Simulation summary

ωB97M-V//r2SCAN+rVV10 run on atomic N adsorbed on α-cristobalite SiO2(101) with 4.9 Si-CH3 per nm², coverage 0.61 per nm² (remark: not checked against measurements; at best metastable, as a reacted form is lower in r2SCAN+rVV10) finished: adsorption energy (negative if bound) = -0.10 eV, E_ad referenced to 0.5 N2 = 4.91 eV
r2SCAN+rVV10//rev-vdW-DF2 run on CHCOH adsorbed on Rh(211) (remark: the same calculation in rev-vdW-DF2 missed its lab check; the slab's lower magnetic state isn't used) finished: adsorption energy E_ads (negative = bound) = -4.22 eV, formation energy referenced to gas-phase CH4, H2O and H2 = 1.77 eV